Simulation summary

Compound & Symmetry & Case & Method & Remark & Result \\
\hline
hexagonal Os & P6_3/mmc & substrate-free layer, 0.65 nm thick, parallel to the (0001) plane, slab of 3 atomic layers, ordered N adlayer (7.7 atoms/nm²) on the top surface & DFT (r2SCAN) & - & density of states at the Fermi energy per conductor atom 0.842 states/(eV atom) \\
orthorhombic titanium silicide TiSi2 & Fddd & random distribution of Ga on the Si sublattice, 18% of Si sites, equivalent to 11.9 per 100 total lattice sites & DFT-PBEsol & - & g(EF), electronic density of states per atom at the Fermi level 0.49 states/(eV atom) \\
tetragonal Ti-Al compound TiAl & P4/mmm & substrate-free layer, 3.01 nm thick, parallel to the (111) plane, 13 atomic monolayers, 4-atom cell indexing & RPBE on rescaled r²SCAN geometries & functionals differ widely on its moments & g(EF), electronic density of states per atom at the Fermi level 0.885 states/(eV atom) \\
amorphous phase of Ti36Al54O10 & - & formed by rapid cooling of the melt & r²SCAN on PBEsol geometries & a learned potential made the glass & electronic DOS N(εF) per atom 0.56 states/(eV atom) \\
cubic Ni-Al compound NiAl & Pm-3m & random distribution of Nb on the Al sublattice, 6% Al-site defects, equivalent to 2.8 in every 100 lattice sites, spins initialized ferromagnetically & DFT-PBEsol & - & g(EF), electronic density of states per atom at the Fermi level 0.42 states/(eV atom) \\
Mo3Al & Pm-3n & free-standing 0.81 nm diameter [110] nanowire, 24 atoms per repeat, as Al6Mo18 & PBEsol + non-self-consistent spin-orbit coupling on rescaled r²SCAN geometries & functionals differ widely on its moments; its moments gain little, and may vanish with more k-points & g(EF), electronic density of states per atom at the Fermi level 0.975 states/(eV atom) \\
cubic Rh & Fm-3m & random distribution of Re on the Rh sublattice, 12.0 defects per 100 lattice sites & DFT-PBEsol & - & g(EF), electronic density of states per atom at the Fermi level 1.1 states/(eV atom) \\
trigonal Pt-Al compound Pt2Al3 & P-3m1 & free-standing wire, 0.44 nm across and running along [0001],, 5 atoms per unit cell, composition Al3Pt2 & PBEsol + non-self-consistent spin-orbit coupling on rescaled r²SCAN geometries & - & g(EF), electronic density of states per atom at the Fermi level 0.165 states/(eV atom) \\